Within HSEsol, an isolated sheet of HfZrNbS6 (P312) (4L) is found to have a theoretical band-gap energy of 0.00 eV.